PBEsol on HSE06 geometries run on zinc-blende GaAs, Ga vacancy defect, charge -1, spin 1, about C3v symmetry, nucleus: As with 4 Ga at 2.45 to 2.47 Å, 4.12 Å from the atom with the most spin, mean of 3 alike (remark: probably depends on the cell's size; the isotropic part lacks core polarization; in a test radical the isotropic part was over 25% off the all-electron value) finished: A_iso(⁷⁵As) = 4.95 MHz, ⁷⁵As dipolar hyperfine coupling A_dip (A∥ = A_iso + 2A_dip) = 5.50 MHz